PBEsol+SOC predicts that tetragonal MoCo2Ni in P4/mmm, No. 123 has a theoretical band gap of 0.0 eV.